LiNi2P2 (I4/mmm), (103) surface plane, no spin
functional: r2SCAN meta-GGA
work function: 4.48 eV